Task: estimate the r2SCAN result for Sc6Ag5In in Cmmm (remark: metallic, and in good metals electrons carry most of the heat).
Answer: Pugh's ratio B/G 2.38, longitudinal wave speed cL 4.62 km/s, sound velocity vT (shear mode) 2.40 km/s, Debye-averaged speed of sound 2.69 km/s, θD 293 K and glass limit of κ_lat 0.70 W/m·K

Task: estimate the r2SCAN result for the 193Ir Mössbauer spectrum of FeCo8Ir2 in C2/m.
Answer: Ir isomer shift relative to Ir metal 0.74 mm/s

Task: estimate the r2SCAN result for Sm2MgIrO6 in P21/c.
Answer: mean Ir spin magnetic moment including the spin polarization it induces 1 μB

Q: What does r2SCAN give for Ta4MoMn in P4/mmm?
A: The small-sphere absorption in water over the 400–700 nm range is 9.9 μm²/μm³ and the small-sphere absorption in water over the 700–1350 nm range is 4.3 μm²/μm³.

Task: estimate the r²SCAN shifted to the HSE06 gap + spin-orbit coupling result for KNaPb2As2 in P3m1.
Answer: n∞ 3.59, optical dielectric constant 12.9, refractive index n (λ = 589 nm) 3.96, long-wavelength birefringence 0.527, birefringence value (Δn) at λ = 589 nm 1.222 and direct-transition absorption onset at α = 1 × 10⁴ cm⁻¹ 0.45 eV

Q: What does r2SCAN give for the 119Sn Mössbauer spectrum of Pt2GaSn in P-6m2?
A: The δ(Sn) relative to CaSnO3 or SnO2 is 1.75 mm/s, the Sn quadrupole splitting is -0.47 mm/s, the electric field gradient (EFG) Vzz at tin nuclei is 5.71 ×10²¹ V/m² and the EFG asymmetry (Sn) is 0.00.

Task: estimate the r2SCAN result for Ba3Ag4 in C2/m.
Answer: ΔEf -0.27 eV per atom

Q: What does r2SCAN give for Ho6Mn23 in Fm-3m?
A: The number of electrons outside the atoms per formula unit is 0.13.

Task: estimate the r²SCAN+U+rVV10 result for CsTl2CrCl6 in P2_1/c.
Answer: volume magnetization μ0M 0.12 T

Task: estimate the HSE06 result for aluminum arsenate (AlAsO4) in I4_1md.
Answer: theoretical electronic band gap 2.90 eV

Q: What does r2SCAN give for SrPdAl4 in Pmma?
A: The compression modulus is 56 GPa.

Task: estimate the r²SCAN+rVV10 result for C6H14Cl6N2Pt in R-3m.
Answer: Pugh's ratio B/G 2.40, longitudinal wave speed cL 3.47 km/s, sound velocity vT (shear mode) 1.80 km/s, Debye-averaged speed of sound 2.01 km/s, θD 270 K and glass limit of κ_lat 0.80 W/m·K